With r2SCAN, we obtain for Sr2Pd4PtSb3 (P-4m2) a permittivity at 633 nm (ε1) of -6.5 and a permittivity at 633 nm (ε2) of 15.
With r2SCAN, we obtain for Sc8SiAs3Te4 (R-3m) a permittivity at 633 nm (ε1) of 6.5 and a permittivity at 633 nm (ε2) of 11.
Calculations on Ba2CoPdN (P4/mmm) with r2SCAN yield a permittivity at 633 nm (ε1) of 6.5 and a permittivity at 633 nm (ε2) of 17.
With r2SCAN, we obtain for CaYZn4 (Immm) a permittivity at 633 nm (ε1) of -9.9 and a permittivity at 633 nm (ε2) of 8.2.
Calculations on AuRhTe2 (R-3m) with r²SCAN+rVV10 yield a permittivity at 633 nm (ε1) of 13 and a permittivity at 633 nm (ε2) of 14.
With r2SCAN, we obtain for Ru3Rh5 (Pmm2) a permittivity at 633 nm (ε1) of -18 and a permittivity at 633 nm (ε2) of 46.
With r2SCAN, we obtain for Y2NiCuC (P4/mmm) a permittivity at 633 nm (ε1) of 1.6 and a permittivity at 633 nm (ε2) of 13.
With r2SCAN, we obtain for Zr4RhPt (Cmmm) a permittivity at 633 nm (ε1) of -7.4 and a permittivity at 633 nm (ε2) of 29.
Calculations on ScZr4Ni5Sn5 (R3m) with r2SCAN yield a permittivity at 633 nm (ε1) of 15 and a permittivity at 633 nm (ε2) of 19.
With r²SCAN+rVV10, we obtain for PdTe2 (C2/m) a permittivity at 633 nm (ε1) of -11 and a permittivity at 633 nm (ε2) of 23.
With r2SCAN, we obtain for Ti3Ir2Cu (Cmmm) a permittivity at 633 nm (ε1) of 0.41 and a permittivity at 633 nm (ε2) of 21.
Calculations on NbRh4Pt4 (I4/mmm) with r2SCAN yield a permittivity at 633 nm (ε1) of -7.3 and a permittivity at 633 nm (ε2) of 37.
With r2SCAN, we obtain for Lu2Au2In (P4/mbm) a permittivity at 633 nm (ε1) of -11 and a permittivity at 633 nm (ε2) of 19.
Calculations on Pa3Ru2RhGa3 (P-62m) with r2SCAN yield a permittivity at 633 nm (ε1) of 5.7 and a permittivity at 633 nm (ε2) of 24.
With r2SCAN, we obtain for RhZn7 (Fm-3m) a permittivity at 633 nm (ε1) of -4.4 and a permittivity at 633 nm (ε2) of 24.
Calculations on BaRu2In9 (P6/mmm) with r2SCAN yield a permittivity at 633 nm (ε1) of 5.5 and a permittivity at 633 nm (ε2) of 26.